Calculated properties

amorphous SiO2 with 4.1 OH per nm², reaction Ru(tmm)(CO)3 → Ru(tmm)(CO)2* + CO (Ru(tmm)(CO)3 = tricarbonyl(trimethylenemethane)ruthenium) at a full inhibitor layer of butanoic acid (bound by nPrCOOH + OH* → C4H7O2* + H2O; 3.4 per nm²), 1.45 nm² cell, gas at 10 Pa
functional: transition-state theory on optB88-vdW//r2SCAN+rVV10
remark: not checked against measurements; an unconfirmed saddle; one patch of a glass that a learned potential made; the separated products may be too high; the slab has a lower form; with estimated vibrations
log10 of the net rate per site in s⁻¹, ignoring competing reactions (150 °C): -14.6
log10 of the net rate per site in s⁻¹, ignoring competing reactions (250 °C): -12.0
log10 of the net rate per site in s⁻¹, ignoring competing reactions (350 °C): -10.2

bare (111) face of copper, reaction HfCp(NMe2)3 → C11H22HfN3* + H* (by C-H scission; HfCp(NMe2)3 = (cyclopentadienyl)tris(dimethylamido)hafnium) at a full inhibitor layer of butylamine (bound by BuNH2 → C4H10N* + ½ H2; 6.1 per nm²), A = 1.48 nm² per cell
functional: optB88-vdW//r2SCAN+rVV10
remark: not checked against measurements; a surface atom is drawn up, over an unknown barrier; from a constrained structure, not a true saddle
transition-state energy (relative to the separated reactants): 3.45 eV
activation barrier (from the adsorbed state): 4.11 eV
shift of the transition-state energy by the inhibitor (inhibited less uninhibited surface, each at its best site): 3.98 eV

the reaction CH2NC(CH3)NC* + O* → CHNC(CH3)NC* + OH* on Ru(0001)
functional: r2SCAN+rVV10//rev-vdW-DF2
remark: not checked against measurements
reaction energy (each species adsorbed separately): 0.44 eV

chlorine–bromine neutral-atom pair in isolation, sign convention: + for a positive Br end, state: lowest found
functional: scalar-relativistic r2SCAN
dipole moment (0.2 Å apart): -1.34 D
dipole moment (0.25 Å apart): -2.38 D
dipole moment (0.3 Å apart): -2.79 D
dipole moment (0.35 Å apart): -3.44 D
dipole moment (0.4 Å apart): -1.87 D
dipole moment (0.45 Å apart): -2.30 D